Simulation summary

compound	space group	functional	room-temperature resistivity [micro-ohm cm]
LaPdGa6	P4/mmm	r²SCAN	24.0
Lu4S3	R-3m	r²SCAN	65.8